The initial uptake of HfCl4 after the inhibitor (dimethylamino)trimethylsilane (100 Pa; a full layer wherever it stays) on TiN(111), with a full layer of NH in the places of the next N versus amorphous SiO2 with 4.1 OH per nm² (precursor at 10 Pa) was studied in transition-state theory on optB88-vdW//r2SCAN+rVV10 (no better than guessing on published processes) (remark: r2SCAN+rVV10 missed its lab check on sticking probabilities; first steps on ideal surfaces, not a film's selectivity; one patch of a glass that a learned potential made; the slab has a lower form; this approach missed its lab check on selectivity; uptake on SiO2 may be too high), where its log10 of the uptake rate on NH-covered TiN over that on SiO2 (150 °C) equals 12.7 and its log10 of the uptake rate on NH-covered TiN over that on SiO2 (250 °C) equals 11.2.